ωB97M-V/SMD//B3LYP-D4 predicts that the first transition state in the aqueous cleavage of the Zn-O bond of Zn(OH)(H2O)2-OIn(OH)2(H2O) (a cluster model of an oxide of In, Ga, Zn or Sn, such as IGZO or ITO) by HCl (3 further explicit waters, etchant at 1 mol/L, its parts already together, a path on which the metal first binds the new group; at this point: Zn-Cl forms) has a Wiberg bond order (WBO) of the forming zinc–chlorine bond of 0.07.